First-principles data

Compound  Symmetry  Case  Theory  Remark  A$_{iso}$(¹⁷⁷Hf) [MHz]  ¹⁷⁷Hf anisotropic hyperfine parameter b (A∥ = a + 2b) [MHz]
monoclinic HfO2  P21/c  Sn on Hf's site next to Sr on Hf's site, charge -1, spin 1/2, about C1 symmetry, nucleus: Hf with 7 O at 1.98 to 2.33 Å, 2.19 Å from the atom with the most spin  r2SCAN on HSE06 geometries  this charge is never the stable one; the isotropic part lacks core polarization  -20.3  -0.81